RhLi2Rb2O4 in C2/m, #12 by DFT-PBEsol => mean distance from the Rb site to its 8 nearest neighbours 2.897 Å
Rb2N2F in C2/m, #12 by DFT (r2SCAN) => mean distance from the Rb site to its 8 nearest neighbours 2.975 Å